Simulation summary

amorphous InGaZnO₄ generated with a cooling rate of 270 K/ps, Ga atom (bonded to 4 O; 3.85 Å from the defect) at an O vacancy (charge +2; the missing O was bonded to 1 In, 1 Ga and 1 Zn; nearest metals Zn at 2.0 Å, In at 2.3 Å, Ga at 2.5 Å, Zn at 3.1 Å and In at 3.3 Å) by HSE06 on r2SCAN geometries (remark: such values missed their lab check; a learned potential made the glass) -> ⁷¹Ga quadrupole coupling constant (C_Q) -14.5 MHz